First-principles data

When melt-quenched amorphous As30Ge11Te59 is calculated with r2SCAN with HSE06's shift (remark: a learned potential made the glass), the n at 1550 nm is 4.244.
We ran r2SCAN with HSE06's shift on amorphous Ge31As19Se32Te18 (remark: a learned potential made the glass) and found that its n at 1550 nm is 3.495.